With r2SCAN+U, we obtain for CuTiO₂ in #12 a ρ_calc of 5.09 g/cm3, a decomposition energy ΔE_d (compound minus competing phases) of 93 meV atom⁻¹ and a total density of states (TDOS) at E_F of 0.10 per eV per atom.